Computed values

rhombohedral aluminum trifluoride by PBEsol => calculated largest gap near EF 7.689 eV, calculated energy of the lowest unoccupied state relative to the highest occupied state 7.689 eV [measured: band gap 11.0 eV (approximate value)]
Ga₄P₃N (space group No. 215), Si-on-N substitution (SiN), 1 in 4 by PBEsol (remark: doubtful) => electronic DOS in a window of about ±0.4 eV centered on the Fermi energy 0.137 states/eV per atom
bismuth triselenide(100) surface (space group No. 62), 11.7 Å film by HSE06@PBE => calculated energy gap 1.48 eV [measured: bulk Bi2Se3 (tetradymite, R-3m): band gap 0.27 eV (298 K)]
wurtzite zinc(II) oxide(101̄0) surface (space group No. 186), 11.2 Å film by PBE => EA 4.86 eV [measured: electron affinity 4.6 eV (single crystal, (10-10) face, sputtered and annealed, extrapolated to time zero after annealing, ARUPS)]
CaGeSi(112̄0) surface (space group No. 160), 7.8 Å film by PBE+D3(BJ) (remark: doubtful: it includes the strain energy of another functional's geometry) => specific surface energy 1.13 J m⁻²
molybdenum(IV) sulfide, I-on-S substitution (IS) in a sheet, 12.5% I by r2SCAN => separation of the outermost nuclei along the surface normal 3.675 Å, mean distance between the dopant and its 3 nearest neighbours 2.860 Å, change in the in-plane area per atom 2.849 %
Ru₂CoNiAl₄ (space group No. 166), neutral Co-on-Ni antisite (CoNi), 32-atom cell, from the pure elements by rSCAN (remark: doubtful: it includes the strain energy of another functional's geometry) => formation enthalpy 0.42 eV
SnSi5Ge3C3 (space group Cm) by GFN1-xTB (tight binding) => volume 16.7 Å3/atom
ordered Sn₀.₅Ge₀.₅ScSbS₄ (space group No. 21) by PBEsol => formation energy -0.80 eV/atom
Ir4AlGa3 (space group Im-3m) by PBEsol => G_VRH 64.01 GPa, E_Hill 176.8 GPa, highest Γ-point phonon frequency of the simulation cell 298.6 cm⁻¹, IrGa–IrAl mixing energy (Pm3̄m endmembers as reference) 8.800 meV per atom, Poisson's ratio (Voigt–Reuss–Hill average) 0.381, vL (polycrystal) 4.670 km/s
CoNiGeSi (space group P21), (100) surface, 4.5 Å film by r2SCAN => work function φ 4.78 eV
Mg2SnBr6, sheet by PBE => lattice parameter a 3.997 Å, b-axis lattice constant 21.38 Å, separation of the outermost nuclei along the surface normal 3.280 Å